Computed values

Within HSE06 hybrid DFT, an O vacancy in a stack of amorphous Al2O3 between Mo(110) electrodes (3.3 Å from the electrode's outer plane at interface 2, in the amorphous Al2O3, at a site bonded to 3 Al, 8.9×10¹³ per cm²) (remark: one site in one model) is found to have a number of Bader electrons that the electrode gains from the defect of 0.90.
Within r2SCAN molecular dynamics, one impact of a neutral 25 eV Ar atom on chlorinated monoclinic HfO2(-111), with 2.3 terminal Cl and 6.9 bridging Cl per nm² (incident along the normal, aimed at a point 0.1 Å from the highest Hf atom, on a line that passes 0.10 Å from Hf at the top and 1.27 Å from O 1.5 Å below the top, slab at 0 K, depths below the host's highest atom, negative above it) (remark: one trajectory, not a mean) is found to have a gain in potential energy (at 1.2 fs) of -0.03 eV, a gain in potential energy (at 7.1 fs) of 0.04 eV, a gain in potential energy (at 13 fs) of 0.61 eV, a gain in potential energy (at 19.1 fs) of 2.65 eV, a gain in potential energy (at 25.6 fs) of 6.40 eV and a gain in potential energy (at 35.2 fs) of 18.41 eV.
the gas-phase reaction HfMe4 → HfMe3 + Me was studied in a collision-limit estimate on ωB97M-V//PBE0-D3(BJ) (remark: not checked against measurements), where its log10 of an upper bound on the high-pressure rate constant in s⁻¹ (200 °C) equals -19.7, its log10 of an upper bound on the high-pressure rate constant in s⁻¹ (300 °C) equals -13.0 and its log10 of an upper bound on the high-pressure rate constant in s⁻¹ (400 °C) equals -8.3.
Within r2SCAN meta-GGA, a Zn atom (bonded to 4 O; 3.64 Å from the defect) at an O vacancy holding one H (charge -1; as H on metal; the missing O was bonded to 2 In and 1 Zn; nearest metals In at 1.8 Å, In at 1.8 Å, Zn at 2.0 Å, Ga at 3.0 Å and Ga at 3.4 Å) in a-InGaZnO₄ (cooling rate 3 K/ps) (remark: such values missed their lab check; a learned potential made the glass; metals trap two of the electrons, and in HSE06 such forms are almost never as stable as charge +1) is found to have a quadrupole coupling C_Q of ⁶⁷Zn of 30.3 MHz and a field-gradient asymmetry η of 0.89.
Within PBEsol on rescaled r2SCAN geometries, (111) cleavage through a layer of substitutional Ti on Cu sites in copper (Cu) (space group Fm3̄m) (4.52 Ti per nm² or 1 per 4 primitive cells of the plane, neutral cell, cut between atomic planes 2.06 Å apart) (remark: not checked against measurements; may be of another magnetic state) is found to have a change in the rigid work of separation per Ti atom (from the pure crystal's) of -0.04 eV, a peak traction (in rigid separation, estimated at r2SCAN's peak opening) of 23.4 GPa and a relative change in the peak traction (from the pure crystal's, estimated at r2SCAN's peak opening) of -1.2 %.
Within ωB97M-V//ωB97X-D3(BJ), the gas-phase ion-pair formation e⁻ + CoF(CO)2 → CoF(CO)⁻ + CO⁺ + e⁻ (remark: not checked against measurements; unsure, as CCSD(T) disagrees; spin-contaminated) is found to have a thermochemical threshold energy at 0 K of 13.55 eV.
An inhibitor layer of isopropanol (bound by iPrOH → C3H7O* + ½ H2) on bare TiN(100) surface (1.78 nm² cell) was studied in RPBE//r2SCAN+rVV10 (remark: r2SCAN+rVV10 missed its lab check on layers' densities and losses; its electronic state is in doubt), where its reaction energy per added molecule (from 3.4 to 3.9 per nm²) equals -0.63 eV, its reaction energy per added molecule (from 3.9 to 4.5 per nm²) equals 0.56 eV, its reaction energy per added molecule (from 4.5 to 5 per nm²) equals 1.41 eV and its reaction energy per added molecule (from 5 to 5.6 per nm²) equals 2.57 eV.
AlEt3 adsorbed on bare W(110) (coverage 0.88 per nm², intact) was studied in rev-vdW-DF2 (remark: at best metastable, as a reacted form is lower in r2SCAN+rVV10), where its shortest bond from adsorbate Al to surface W equals 2.65 Å.
Within binary-encounter-Bethe (BEB) theory on Hartree-Fock orbitals with an ωB97M-V threshold, gaseous TaF4(NH2) (name: amidotetrafluorotantalum) (remark: not checked against measurements; Hartree-Fock's electronic state may differ from DFT's) is found to have a peak total electron-impact ionization cross section of 9.14 Å² and an electron energy at the peak of the ionization cross section of 113 eV.
O vacancy near the amorphous HfO₂/amorphous InGaZnO₄ interface (5.7 Å into the amorphous HfO2 from interface 1, total charge +2, reaction: H in the O vacancy + H on a nearby anion → the vacancy + H2) was studied in HSE06 hybrid DFT (remark: one path at one site in one model; the reactants have a lower arrangement; the products have a lower arrangement; not checked against measurements), where its reaction energy (final less initial state) equals 0.23 eV.
Within r2SCAN+rVV10, a single W adatom on suspended single-layer 1H-MoS₂ containing one S vacancy in its upper face, at 4% biaxial tension (where it lands from below) (remark: this method missed its lab check) is found to have a height above the sheet's mid-plane of -1.12 Å.
Within r2SCAN+rVV10, the 180° domain wall on the (101̄0) plane in wurtzite CdS (the zigzag inversion boundary IDB*, at -3% biaxial strain across the polar axis) (remark: not checked against measurements; small changes of the gap are unreliable) is found to have a computed band gap (of a single domain, on the supercell's k-mesh) of 1.5 eV, a computed band gap (with the walls, on the supercell's k-mesh) of 1.5 eV, a valence band edge relative to a single domain's of 0.02 eV and a conduction band edge relative to a single domain's of 0.05 eV.
Within r2SCAN+rVV10, a cluster of 3 Al atoms on the 2×1-reconstructed Si(100) surface with one H adsorbed on each dimer atom (lowest form found, including any reaction with the surface) (remark: it reacts with the surface, and a lower structure may well be missing) is found to have a shortest Al-Al distance within the cluster of 2.51 Å, a shortest distance to a surface H atom of 1.58 Å, a net Hirshfeld spin moment on the cluster of 0.6 μB and an adhesion energy against the free cluster frozen in this shape (positive if bound) of 3.41 eV.
Within r2SCAN+rVV10, the reaction Hf* + 4 F* + 3 Sn(acac)2(g) → HfF(acac)3(g) + 3 SnF(acac)(g) at the added Hf atom (originally bonded to 6 F) on HfF₄(100) with a single HfF₄ unit added (1.52 nm² cell) (remark: this method missed its lab check on which materials etch) is found to have an overall reaction energy per atom removed of 1.12 eV.
Within DD-r2SCAN, Vac_O-Hᵢ in HZO (HfZrO₄) (space group Pc) (an ordered alloy, in its lowest form at each charge) (remark: not checked against measurements) is found to have a relaxation volume (charge -2, Fermi level at the valence band top) of 2.5 Å³ and a relaxation volume (charge -2, Fermi level at the conduction band bottom) of -1.8 Å³.
Within scalar-relativistic r2SCAN, a two-atom system of uncharged Al and Hf in free space (lowest electronic state found, head-on collision, by centre-of-mass energy) (remark: not checked against measurements; lacks spin-orbit coupling, which matters here) is found to have a distance of closest approach (at 1 eV) of 1.982 Å, a distance of closest approach (at 3 eV) of 1.827 Å, a distance of closest approach (at 10 eV) of 1.576 Å, a distance of closest approach (at 30 eV) of 1.314 Å and a distance of closest approach (at 100 eV) of 1.030 Å.
Within r2SCAN + Boltzmann transport, Si-terminated C54 TiSi2(010) with a flat, clean surface (cut with its top layer 0.62 Å above the next (Si) layer, primitive surface cell, with a the shortest axis and c the longest) (remark: this method missed its lab check on pure metals) is found to have a diffuseness 1 - p of electron scattering (share of drift momentum lost, 0 if specular) of 0.180, an added resistivity times thickness per surface of a thick film (averaged over current directions) of 3.49 μΩ cm nm, an added resistivity times thickness per surface of a thick film (current along [100]) of 1.51 μΩ cm nm, an added resistivity times thickness per surface of a thick film (current along [001]) of 5.47 μΩ cm nm, a diffuseness 1 - p of electron scattering (share of drift momentum lost, 0 if specular) (before relaxation) of 0.143 and an added resistivity times thickness per surface of a thick film (if it were fully diffuse) of 19.35 μΩ cm nm.
gaseous InH2(OMe) (name: dihydrido(methoxo)indium) was studied in CCSD(T)//ωB97X-D3(BJ) (remark: not checked against measurements), where its vertical ionization energy equals 9.72 eV, its adiabatic ionization energy equals 8.91 eV, its vertical electron affinity equals 0.12 eV, its adiabatic electron affinity equals 0.68 eV and its anion vertical detachment energy equals 1.49 eV.
Al impurity at the (112̄2) symmetric tilt boundary with [11̄00] tilt axis in hexagonal close-packed Ru (one solute atom per 0.95 nm²) was studied in RPBE (remark: the same calculation in r2SCAN missed its lab check), where its segregation energy from a substitutional site in bulk Ru (negative if bound) (most stable site) equals -0.29 eV.
Within HSE06 on r2SCAN geometries (VASP), substitutional Te on the Ge site at the (111) extrinsic stacking fault in germanium (Ge) (space group Fd3̄m) (charge 0) (remark: not checked against measurements; the reference site may not be converged; a lower structure may be missing) is found to have a segregation energy (on the site nearest the fault plane, negative if bound) of -0.386 eV and a segregation energy (on the lowest site near the fault, negative if bound) of -0.381 eV.
gaseous Mo(NtBu)H2 (name: (tert-butylimido)dihydridomolybdenum) was studied in ωB97M-V//ωB97X-D3(BJ), where its ground-state spin multiplicity equals 3.
Within r2SCAN-D4/SMD//B3LYP-D4, the aqueous cleavage of the Si-Ge bond of SiH2(GeH3)-GeH3 (a cluster model of SiGe) by water (helped by ethylenediamine) (3 further explicit waters, etchant at 1 mol/L, associative path) (remark: this method missed its lab check; ωB97M-V's barriers for Ge and SiGe are far above those from measured etch rates) is found to have a Gibbs energy barrier at 25 °C (largest rise from the reactants or any minimum reached first) of 66.2 kJ/mol and a log10 of the Eyring rate per bond in s⁻¹ (25 °C, 1 mol/L of etchant) of 1.2.
Within r2SCAN+rVV10, PCl₃ adsorbate on a clean RuAl(110) substrate (coverage 1.00 per nm², intact) (remark: at best metastable, as a reacted form is lower in r2SCAN+rVV10) is found to have a deformation energy of the surface of 0.11 eV, a deformation energy of the adsorbate of 0.26 eV, an interaction energy of the deformed adsorbate and surface of -3.07 eV, a nonlocal dispersion term of the adsorption energy of -0.44 eV, a zero-point energy change on adsorption of 0.02 eV and a highest harmonic wavenumber of the adsorbate of 519 cm-1.
Within HSE06 hybrid DFT, the Cu_Ti defect in anatase titanium dioxide (space group I4₁/amd) (charge +2, spin 5/2, about Cs symmetry, nucleus: O with 3 Ti at 1.91 to 2.03 Å, 3.88 Å from the atom with the most spin, mean of 2 alike) (remark: a lower, rearranged state exists) is found to have an isotropic ¹⁷O hyperfine coupling a of -2.33 MHz, an axial ¹⁷O hyperfine coupling b (A∥ = a + 2b) of -1.62 MHz, a quadrupole coupling eQVzz/h of ¹⁷O of 1.48 MHz, a field-gradient asymmetry η of 0.54, a net spin on the atom (in its Voronoi cell) of 0.050 electrons and a net s spin on the atom (in its PAW sphere) of 0.002 electrons.